Simulation summary

| crystal | theory | remark | stretched Ta-N bond length in the TS geometry (bond breaking) [angstrom] | net atomic Bader charges summed over the adsorbate in the transition state [e] | ZPE correction to Ea,fwd [eV] |
|---|---|---|---|---|---|
| reaction Ta((CH3)3CN)(N(CH3)2)(NH)* → Ta((CH3)3CN)(NH)* + N(CH3)2* on N-terminated ε-TaN(10-11) | rev-vdW-DF2 | the saddle has no imaginary mode on a rigid slab; the barrier may be too low, as DFT didn't follow the whole path | 3.93 | -0.85 | 0.00 |